Crystal & Symmetry & Method & Θ_D (elastic) [K] \\
\hline
Sr2AuSb & P4/mmm & PET-OMAD-S (machine-learned potential) & 199.2 \\